Simulation summary

At the r2SCAN+rVV10 level, Cs3Ag3I2Br4 [I-4m2] shows a formation energy per atom of -1.17 eV per atom.
At the r2SCAN meta-GGA level, Cd2GeO4 [Cmcm] shows a formation energy per atom of -1.54 eV per atom.
At the r2SCAN meta-GGA level, GaPtRh3Mg4 [I4mm] shows a formation energy per atom of -0.66 eV per atom.
At the r2SCAN+rVV10 level, Sc2O2S [P-3m1] shows a formation energy per atom of -3.39 eV per atom. Experimentally, Sc2O2S (hexagonal, P63/mmc) has a formation enthalpy of -1828 kJ/mol (298 K).
At the r2SCAN+rVV10 level, KCu4Te3 [P4/mmm] shows a formation energy per atom of -0.29 eV per atom.
At the r2SCAN meta-GGA level, TiGeO4 [Pnc2] shows a formation energy per atom of -2.54 eV per atom.
At the r2SCAN+rVV10 level, Pd2TlSe3 [P-3m1] shows a formation energy per atom of -0.45 eV per atom.
According to r2SCAN meta-GGA, OsLuGe [I4/mmm] has a formation energy per atom of -0.17 eV per atom.
According to r2SCAN meta-GGA, B1 lithium chloride has a formation energy per atom of -2.07 eV per atom. Experimentally, it has a formation enthalpy of -408.1 kJ/mol.
According to r2SCAN meta-GGA, PdAcP [P63/mmc] has a formation energy per atom of -1.39 eV per atom.
At the r2SCAN meta-GGA level, Hf2Al2Ba4O11 [P63/mmc] shows a formation energy per atom of -3.41 eV per atom.
At the HSE06+D3 level, MoSCl [F-43m] shows a formation energy per atom of -1.03 eV per atom.
According to r2SCAN meta-GGA, high-temperature Ir2LaSi2 has a formation energy per atom of -1.10 eV per atom.
According to optB86b-vdW, TiTeSe [P3m1] has a formation energy per atom of -0.93 eV per atom.
At the r2SCAN+rVV10 level, LuSeF [Pmmn] shows a formation energy per atom of -2.98 eV per atom.
According to r2SCAN+rVV10, Tl2B3N3S [P321] has a formation energy per atom of -1.04 eV per atom.
At the r2SCAN meta-GGA level, U2N2Te [P-3m1] shows a formation energy per atom of -1.61 eV per atom.
At the r2SCAN+rVV10 level, OsTaTe4 [Pmn21] shows a formation energy per atom of -0.28 eV per atom.
According to DFT (PBE), LaY [P-6m2] has a formation energy per atom of 0.04 eV per atom.
According to HSE06 hybrid DFT, CdMgP2O7 [P21/c] has a formation energy per atom of -2.32 eV per atom.
At the r2SCAN meta-GGA level, cubic barium zirconate shows a formation energy per atom of -3.60 eV per atom. As measured, it has a formation enthalpy of -1779.5 kJ/mol, or -3.6886 eV/atom (298 K).
According to r2SCAN+U, FeBaO3 [P-3m1] has a formation energy per atom of -2.13 eV per atom.
According to r2SCAN meta-GGA, GaZnNa3O4 [Pc] has a formation energy per atom of -1.66 eV per atom.
According to r2SCAN meta-GGA, Pt2Ba2H [Pmmn] has a formation energy per atom of -0.80 eV per atom.